Task: estimate the r²SCAN+rVV10 result for the reaction Ga(CH3)3(g) → Ga(CH3)2* + CH3* (dissociative adsorption) at the two atoms of one dimer (bare As and bare As) on clean GaAs(001)-c(4×4)β surface (for the centre dimer of a block in a cell of 1.28 nm²).
Answer: bond distance of the new Ga-As bond in the product state 2.49 Å and bond distance of the new C-As bond in the product state 1.96 Å